With DFT (r2SCAN), we obtain for Ag₁₆Hg₈Ge₇ReO₃₂ (P1) a net spin moment of 0.00 Bohr magnetons per atom.

With DFT (r2SCAN), we obtain for Y3CuO6 (Ia-3) a computed band-gap energy of 1.07 eV.

With DFT (PBEsol), we obtain for Ir₂Sn₃ (P6₃/mmc) a crystallographic density D_x of 12.05 g/cm³, a formation energy with respect to competing phases of 35 meV/atom and a DOS at the Fermi level of 0.34 per eV per atom.

Calculations on NaSr₉Fe₅Mo₅O₃₀ (I4̄) with r²SCAN+U yield a crystallographic density D_x of 5.57 g/cm³, a formation energy with respect to competing phases of 15 meV/atom and a DOS at the Fermi level of 0.06 per eV per atom.

Calculations on Pb16Ti15MoO48 (Fmm2) with DFT (r2SCAN) yield a computed band-gap energy of 0.40 eV.

With r²SCAN+rVV10, we obtain for AgHg2BSe4 (I-42m) a crystallographic density D_x of 7.30 g/cm³, a formation energy with respect to competing phases of 40 meV/atom and a cohesive energy E_c of 2.89 eV/atom.

Calculations on Ti₃SnO₈ (201) (P2/m) with DFT (r2SCAN) yield an adsorption energy of the undissociated H₂ molecule with the r²SCAN meta-GGA of -0.18 eV.

With DFT (r2SCAN), we obtain for Ca₂Pd₃Ge (101̄1) (R3̄m) an adsorption energy of the undissociated N₂ molecule with the r²SCAN meta-GGA of -0.81 eV.